DFT results

crystal; symmetry; case; method; remark; result
Cu7BiO12; Im-3; neutral H(i) defect, 40-atom supercell; DFT (PBEsol); -; density of states within about 0.4 eV of the Fermi level 0.436 states/eV per atom
hexagonal TaB2; -; Y(Ta) defect, 4.17% Y-doped; DFT (PBEsol); doubtful: the k-mesh, or the interpolation on it, may be too coarse; density of states within about 0.4 eV of the Fermi level 0.297 states/eV per atom
Pb4SeS2; C2/m; -; DFT (PBEsol); -; "density of states within about 0.4 eV of the Fermi level 0.342 states/eV per atom; energy of mixing from Pb4S3 and Pb4Se3 in the R-3m structure 1.218 meV/atom"
Y3TaPt12; P4/mmm; neutral Vac(Pt) defect (site 2 of 5), 32-atom supercell; r2SCAN meta-GGA; -; density of states within about 0.4 eV of the Fermi level 0.460 states/eV per atom
ScNi9In2; R-3m; -; r2SCAN+rVV10; -; "density of states within about 0.4 eV of the Fermi level 0.927 states/eV per atom; spin polarisation near the Fermi level -39.65 %; largest spin moment on one atom 0.474 μB"
BaCa3Al8; R3m; neutral Al vacancy (site 3 of 4), 48-atom cell; DFT (PBEsol); -; density of states within about 0.4 eV of the Fermi level 0.516 states/eV per atom
MgAg2Ga5; Pbam; -; HSE12; -; density of states within about 0.4 eV of the Fermi level 0.262 states/eV per atom
spinel HgCr2Se4; -; neutral Vac(Cr) defect, 28-atom supercell; DFT (PBEsol); -; "density of states within about 0.4 eV of the Fermi level 0.379 states/eV per atom; spin polarisation near the Fermi level 62.32 %; net spin moment of the cell 18.14 μB; largest spin moment on one atom 2.891 μB"
Sc2C; P-3m1; O(C) defect, substituted fraction x = 1/9; DFT (PBEsol); -; density of states within about 0.4 eV of the Fermi level 0.852 states/eV per atom
Pt2B; Fddd; -; rVV10; -; density of states within about 0.4 eV of the Fermi level 0.303 states/eV per atom
Sc6Ru5Fe; Immm; neutral Fe(Ru) defect (site 3 of 3), 24-atom supercell; DFT-LDA; -; "density of states within about 0.4 eV of the Fermi level 1.029 states/eV per atom; spin polarisation near the Fermi level -41.68 %; net spin moment of the cell 5.077 μB; largest spin moment on one atom 1.621 μB"
T′-La2CuO4; I4/mmm; H substituting for O (6-fold site), 1 in 20; HSE06 hybrid DFT; -; density of states within about 0.4 eV of the Fermi level 0.033 states/eV per atom
Au7Cu2; P-62m; Zn(Au) defect (12-fold site), substituted fraction x = 1/21; BEEF-vdW; doubtful; density of states within about 0.4 eV of the Fermi level 0.301 states/eV per atom
In3Al6BC2; C2/m; -; r2SCAN meta-GGA; -; "density of states within about 0.4 eV of the Fermi level 0.224 states/eV per atom; highest zone-centre vibration of the computed cell 756.0 cm⁻¹"
La6Sn3O2; I4/mmm; -; r2SCAN+D3(BJ); -; density of states within about 0.4 eV of the Fermi level 0.487 states/eV per atom
Sc5P4O; I4; La(Sc) defect (13-fold site), substituted fraction x = 1/15; SCAN; -; density of states within about 0.4 eV of the Fermi level 0.225 states/eV per atom